First-principles data

Calculations on Ag2MnGaSe4 in C2, no. 5 with GGA-PBEsol yield a net spin moment of 0.5 μB/atom.